With r²SCAN, we obtain for V<sub>2</sub>Ni<sub>6</sub>Pd [C2/m] a hyperbolic bandwidth of 0.00 eV and an average interband dielectric loss factor ε″ over the 800–2500 nm band of 55. With r²SCAN, we obtain for Mg3Pd2CuIn3 [P-62m] a hyperbolic bandwidth of 0.00 eV and an average interband dielectric loss factor ε″ over the 800–2500 nm band of 50. Calculations on KMnTc<sub>2</sub>O<sub>8</sub> [P-3m1] with r²SCAN yield a hyperbolic bandwidth of 0.00 eV and an average interband dielectric loss factor ε″ over the 800–2500 nm band of 0.52. Calculations on Fe<sub>2</sub>AuAl [P4mm] with r²SCAN yield a hyperbolic bandwidth of 0.00 eV and an average interband dielectric loss factor ε″ over the 800–2500 nm band of 37.